YP2O7 (Pa-3)
functional: r2SCAN
number of 4d electrons per yttrium atom in filled states: 1.1
occupied Y 4d band centre relative to E_F: -3.60 eV
number of 3p electrons per phosphorus atom in filled states: 1.0
occupied P 3p band centre relative to E_F: -5.13 eV
number of 2p electrons per oxygen atom in filled states: 4.9
occupied O 2p band centre relative to E_F: -2.71 eV

Au-Zn-Ga compound Au2ZnGa2 (P63/mmc, hexagonal)
functional: r2SCAN
number of 4p electrons per gallium atom in filled states: 2.2
occupied Ga 4p band centre relative to E_F: -3.91 eV